Crystal  Space group  System  Theory  Remark  Result
Hf₃Zr₂Se₁₀  -  freestanding sheet  r²SCAN  -  lattice parameter a 3.798 Å; lattice constant b 16.50 Å; thickness d from the bottommost to the topmost atom 3.131 Å
Cr₂Co  I4/mmm  neutral Cr on the Co site (Cr_Co), 27-atom cell  r²SCAN  -  N(E) within ~0.4 eV of EF 0.887 states/eV per atom
B₂Al₈P₂Sb₇As  Pm  -  MVS  -  electron effective mass m* 0.12 m0
Pb₅CdS₆  C2/m  -  r²SCAN+rVV10  -  V/N 25.2 A^3/atom
AlB2-type NbB2  P6/mmm  Ba substituting for Nb, 1 in 8  r²SCAN+SOC  -  N(E) within ~0.4 eV of EF 0.327 states/eV per atom
KRh₂P₂(101) surface  I4/mmm  11.1 Å film  HSE06  -  N(E) within ~0.2 eV of EF 0.357 states/eV per atom
HgTlCl(100) surface  P4/nmm  10.9 Å film  r²SCAN  -  theoretical smallest valence-to-conduction band gap at the same k-point 2.030 eV
Sc₂Pd₂Ge₃  Cmcm  -  PET-MAD-S 1.6 (machine-learned potential)  -  Hill shear modulus 39.14 GPa; Hill Young's modulus EH 104.8 GPa; ν (Hill average) 0.339; longitudinal wave speed cL in a polycrystal 4.781 km/s; transverse acoustic velocity vT in polycrystalline form 2.358 km/s; θD from elastic constants 303.3 K
Pb₂SSe(110) surface  I4₁/amd  8.5 Å film  PBEsol  -  surface energy γ 0.35 J m⁻²
Ba₂AuGa₃Ge₄  P-4m2  neutral vacant Ga site (Va_Ga) (4-fold site), 30-atom cell, from the pure elements  r²SCAN  doubtful  defect formation energy 0.05 eV
FeTeO₃F(001) surface  P2₁/c  6.2 Å film  r²SCAN+rVV10  not the ground state  magnetic moment 0.83 μB per atom
Rb2CaBr4  C2/m  (010) surface, 10.8 Å film  r²SCAN  -  EA 1.80 eV
TiMo₃(110) surface  Fm-3m  4.4 Å film  LDA  doubtful: it includes the strain energy of another functional's geometry  surface energy γ 3.04 J m⁻²
Pb₃Sn₂Se₅(001) surface  Immm  10.7 Å film  GAM  doubtful: it includes the strain energy of another functional's geometry  surface energy γ 0.28 J m⁻²
Hf3Co2Cu  P4/mmm  (110) surface, 8.9 Å film  r²SCAN  -  N(E) within ~0.2 eV of EF 0.770 states/eV per atom
SrAgZnSi₂  I-4m2  -  r²SCAN+D3(BJ)  -  formation enthalpy -0.36 eV per atom
Sc₄CSe₃  Cmmm  -  OFR2  -  N(E) within ~0.4 eV of EF 0.365 states/eV per atom
BaAg₂HfSe₄(100) surface  I222  10.0 Å film  sX-LDA  -  theoretical smallest valence-to-conduction band gap at the same k-point 1.322 eV
ZrTi₆N₇  I4/mmm  substitutional C impurity at the N site (C_N) (site 1 of 4), 14.3% C  r²SCAN  -  N(E) within ~0.4 eV of EF 0.375 states/eV per atom
Ca₂Au₄AgAl₃  C222  substitutional In impurity at the Au site (In_Au) (site 2 of 3), 1 in 12  r²SCAN+SOC  -  N(E) within ~0.4 eV of EF 0.392 states/eV per atom
MoRh₂  Pnma  substitutional Pt impurity at the Rh site (Pt_Rh) (site 1 of 2), 1 in 16  HSEsol  -  N(E) within ~0.4 eV of EF 0.503 states/eV per atom
Sc₂AsSb(110) surface  P4/mmm  11.2 Å film  PET-OMat-S (machine-learned potential)  -  surface energy γ 0.49 J m⁻²
MgGa  Cmcm  -  TM  -  N(E) within ~0.2 eV of EF 0.309 states/eV per atom; ⟨vF⟩ 9.632 10⁵ m/s
Ca₅Au₂Sn  Fmmm  neutral vacant Sn site (Va_Sn), 32-atom cell, from the pure elements  TM  doubtful: it includes the strain energy of another functional's geometry  defect formation energy 2.29 eV
TiNbCAs  P-6m2  -  PBEsol  -  min. optical phonon freq. at Γ (imag. as negative) 130.9 cm⁻¹
Nb₂V₂CN₃(11-20) surface  P3m1  7.2 Å film  r²SCAN  doubtful  theoretical band gap 0.00 eV
Pt₂AuCu₉  P4/mmm  neutral vacant Cu site (Va_Cu) (site 1 of 4), 48-atom cell, from the pure elements  HSE06  doubtful: it includes the strain energy of another functional's geometry  defect formation energy 0.86 eV
Ti₂AlN MAX phase  -  substitutional Na impurity at the Ti site (Na_Ti), 1 in 16  optB86b-vdW  doubtful: it includes the strain energy of another functional's geometry  substitution energy 3.37 eV
Cu₃FeSe₄  P-43m  neutral vacant Fe site (Va_Fe), 32-atom cell  r²SCAN  -  N(E) within ~0.4 eV of EF 0.588 states/eV per atom; spin polarization near EF 33.37 %; total spin magnetic moment of the cell 10.12 μB; maximum local spin moment 3.143 μB
ZrTi₂Te₄  C2/m  -  PET-MAD-S 1.6 (machine-learned potential)  without LO-TO splitting  highest phonon wavenumber at q = 0 (without LO–TO splitting) 260 cm⁻¹
K₂MnI₅(100) surface  I4mm  8.3 Å film  PBEsol  -  ionisation energy 5.62 eV
disodium cyanamide (Na₂CN₂)  C2/m  (010) slab, 9.9 Å film  r²SCAN+rVV10  doubtful: it includes the strain energy of another functional's geometry  surface energy γ 0.44 J m⁻²